Computed values

| Crystal | Symmetry | System | Method | Average volume per atom [Å³/atom] |
|---|---|---|---|---|
| NbSnPtTe₆ | R3 | (0001) plane strained biaxially by +1% | r2SCAN+rVV10 | 29.4 |